Simulation summary

compound, case, functional, remark, result
film of cubic LaMg(111) on tetragonal Zr3GeO8(101), -, r2SCAN+rVV10 with HSE06 band edges, this method failed a lab check: a barrier's change between two metals on one substrate, φBn 0.91 eV; φBp 4.81 eV
"CoSi on a Si(110) substrate, with Sn segregated at the interface", -, r²SCAN, -, interfacial energy 1.67 J m-2
orthorhombic BaAg2(121) on a tetragonal Gd2BiO2(101) substrate, -, r2SCAN+rVV10, -, work of separation 1.04 J m-2; shortest distance across the interface 2.63 Å; work function of BaAg2 minus that of Gd2BiO2 -1.00 eV
amorphous Nb0.8B0.2O2.3 on GaN, -, r2SCAN with hybrid band edges, a learned potential made the glass; this method failed a lab check: barrier for electrons, CBO (Nb0.8B0.2O2.3 relative to GaN) 0.533 eV
film of tetragonal In(001) on rhombohedral Ga3PO7(11-20), -, r2SCAN+rVV10 with HSE06 band edges, this method failed a lab check: a barrier's change between two metals on one substrate, φBn 1.64 eV; φBp 3.83 eV
tetragonal W2B(211) on a tetragonal W5Si3(110) substrate, -, r2SCAN+rVV10, -, work of separation 5.11 J m-2; shortest distance across the interface 2.08 Å; work function of W2B minus that of W5Si3 0.21 eV
rock salt-structured HfC(001) with a Co(0001) overlayer, -, r2SCAN+rVV10, -, "work of separation 3.00 J m-2; effective work of adhesion min(W_sep, 2γ_metal) 3.00 J m-2; angle of contact 80 degrees; interfacial spacing d 1.86 Å"
tetragonal PtS(101)/cubic PbSe(100) junction, -, r2SCAN+rVV10 with HSE06 band edges, -, valence band offset Ev(PtS) − Ev(PbSe) -0.60 eV
cubic SrF2(111) on a cubic Fe(111) substrate, -, r2SCAN+rVV10, an idealized interface; this method failed its lab check, inverse interface capacitance (electronic and ionic response) -0.8 m²/F; relaxed-ion equivalent oxide thickness change ΔEOT -0.3 Å
orthorhombic PtSi(011) on a rhombohedral Sr2NBr(0001) substrate, -, r2SCAN+rVV10, -, shortest distance across the interface 2.50 Å; interface dipole potential 0.64 eV
TiGe2 on a ZnSe(001) substrate, -, r²SCAN, -, interfacial energy 0.61 J m-2
tetragonal CuInSe2(110) on a tetragonal Ga2AsP(100) [zincblende (110)] substrate, -, r2SCAN+rVV10, -, work of separation 1.55 J m-2; minimum film–substrate interatomic distance 2.20 Å; interface dipole energy 0.04 eV
wurtzite-structured ZnO(11−20) with a Ni(001) overlayer, -, r2SCAN+rVV10, this method failed a lab check: a work of adhesion's change between two substrates, "work of separation 2.05 J m-2; effective work of adhesion min(W_sep, 2γ_metal) 2.05 J m-2; angle of contact 107 degrees"
cubic SrZrO3(110) on an orthorhombic Sb2Se3(100) substrate, -, r2SCAN+rVV10, -, work of separation 0.51 J m-2; shortest distance across the interface 3.01 Å; interface dipole potential 0.33 eV
amorphous TiO1.71N0.19 on InGaAs2, -, r2SCAN with hybrid band edges, a learned potential made the glass; this method failed its lab check, CBO (TiO1.71N0.19 relative to InGaAs2) 1.251 eV; VBO (hole barrier) 2.14 eV
As_Si at the ZrSi2(010)/Si(001) interface, 1.69·10¹⁴ at./cm², r²SCAN, the contact is strongly strained; an idealized interface; this method failed its lab check, "relative energy (substituting for Si in atomic layer 3 of ZrSi2, vs. main interface site) 0.08 eV; energy at the Si site in bulk ZrSi2 relative to the main interface site -0.20 eV"
YAg on a GaN(000-1) substrate, -, r²SCAN, -, interfacial energy 0.22 J m-2
tetragonal TiAl3(101) on a tetragonal CoF2(101) substrate, -, r2SCAN+rVV10, -, shortest distance across the interface 1.81 Å; interface dipole potential -0.49 eV
cubic RuSi(110) on a tetragonal ScVO4(101) substrate, -, r2SCAN+rVV10, -, work of separation 1.20 J m-2; shortest distance across the interface 1.71 Å; interface dipole potential 1.78 eV
Pnma PdGe(111) on Cmcm KCuO2(010), -, r2SCAN+rVV10 with HSE06 band edges, this method failed a lab check: a barrier's change between two metals on one substrate, φBn 0.68 eV; φBp 2.26 eV
interface of ZnS1−xTex (x = 0.3125) with Ge (substrate: Ge(110)), -, HSE06 + SOC, -, valence band offset Ev(ZnS0.6875Te0.3125) − Ev(Ge) -1.170 eV; computed band gap of ZnS0.6875Te0.3125 1.955 eV; computed band gap of Ge 0.716 eV
cubic Ta(110) on a monoclinic HfS3(001) substrate, -, r2SCAN+rVV10, -, shortest distance across the interface 2.34 Å; interface dipole potential 0.24 eV
monoclinic tungsten trioxide-structured WO3(−101) with an Ag(001) overlayer, -, r2SCAN+rVV10, -, interfacial spacing d 1.78 Å
cubic Ge(100) on a rhombohedral Ba2BiSbO6(01-12) substrate, -, r2SCAN+rVV10, -, shortest distance across the interface 1.83 Å